DFT results

Crystal	System	Method	Remark	Result
interstitial H defect in the near-interface region of a SiO₂/4H-SiC(11̄00) stack	distance to interface 2 = 5.6 Å, in a-SiO₂, CN(O) = 1 at q = +1, CN(O) = 1 at q = -1	HSE06 hybrid DFT	one site in one model; its rebonding leaves an atom further out short of a bond; involves a charge that breaks a bond of the interface's own; the H stays a proton, with its electrons on the stack's own atoms; its depth differs with its charge	spin-only total magnetic moment of the supercell, charge state -1 0.00 μ_B; d(H–O), shortest bond of the H atom, q = -1 0.969 Å; Q(H) from IAO analysis, charge state -1 0.39 e
a Si vacancy near the interface of nitrided SiO2 on Si(110)	8.4 Å into the Si from interface 1, at a site bonded to 4 Si	HSE06 hybrid DFT	one site in one model	spin-only total magnetic moment of the supercell, charge state +1 1 μ_B; minimum Si–Si distance across the vacancy (q = +1) 3.08 Å; largest Hirshfeld atomic magnetic moment, on Si, in charge state +1 0.43 μ_B
an O vacancy near the interface of amorphous ZrO2 on amorphous Al2O3	2.0 Å into the amorphous ZrO2 from interface 1, at a site bonded to 3 Zr	HSE06 hybrid DFT	one site in one model	spin-only total magnetic moment of the supercell, charge state 0 0.00 μ_B; minimum Zr–Zr distance across the vacancy (q = 0) 3.18 Å
O vacancy with 2 N in place of 2 O beside it near the interface of monoclinic HfO2(001) on amorphous SiO2	distance to interface 1 = 0.7 Å, in m-HfO₂	HSE06 hybrid DFT	one site in one model; the defect moves or rebonds away from this site	spin-only total magnetic moment of the supercell, charge state -2 0.00 μ_B
an O vacancy with added 2 H near the interface of Al2SiO5 on GaN(0001)	0.8 Å into the amorphous Al2SiO5 from interface 1, the Ga face, (0001), of GaN against Al2SiO5	HSE06 hybrid DFT	one site in one model; the passivant doesn't stay bonded at the defect; its depth differs with its charge	spin-only total magnetic moment of the supercell, charge state +3 1 μ_B; largest Hirshfeld atomic magnetic moment, on Ga, in charge state +3 0.49 μ_B
Si dangling bond (backed by three N) after S addition, near the SiO₂/Si₃N₄ interface	distance from interface 1 into the amorphous Si₃N₄: 6.8 Å	HSE06 hybrid DFT	one site in one model; the passivant also bonds to other atoms	spin-only total magnetic moment of the supercell, charge state -1 0.00 μ_B; d(S–N), shortest bond of the S atom, q = -1 1.683 Å; Q(S) from IAO analysis, charge state -1 0.16 e
Ga vacancy near the interface of a HfO₂ layer on a GaN(0001) substrate	depth 3.5 Å in GaN, interface 1 = Ga-polar (0001) GaN meeting HfO₂, 4 N nearest neighbours	HSE06 hybrid DFT	one site in one model	spin-only total magnetic moment of the supercell, charge state -2 1 μ_B; minimum N–N distance across the vacancy (q = -2) 3.38 Å; largest Hirshfeld atomic magnetic moment, on N, in charge state -2 0.74 μ_B
an As vacancy near the interface of pseudomorphic In0.5Ga0.5As on InP(001)	3.7 Å into the In0.5Ga0.5As from interface 1, at a site bonded to 2 Ga + 2 In	HSE06 hybrid DFT	one site in one model	spin-only total magnetic moment of the supercell, charge state -2 1 μ_B; d_min(Ga-In) across the vacancy, q = -2 2.75 Å; largest Hirshfeld atomic magnetic moment, on Ga, in charge state -2 0.18 μ_B